First-principles data

Compound  Space group  Case  Functional  Result
CsPtF6  R-3m  -  GGA-PBEsol  ΔH<sub>f</sub> -1.79 eV per atom
rhombohedral FeCo<sub>2</sub>Ni  R3m  -  GGA-PBEsol  ΔH<sub>f</sub> 0.02 eV per atom
Nb  Im-3m  Ba substituting for Nb, 3.12% Ba  r²SCAN  unit cell dimension a 3.324 Å; average distance from the dopant site to its 8 nearest neighbors 2.977 Å; relative change in volume per atom 1.982 %
orthorhombic TaIr<sub>2</sub>Co  Ama2  -  r²SCAN  unit cell dimension a 4.371 Å; lattice parameter b 9.438 Å; lattice constant c 5.405 Å; density 18.60 g/cm³; mean distance to the closest neighbouring atom 2.615 Å; mean separation ⟨d⟩ between tantalum and its 12 closest neighbors 2.714 Å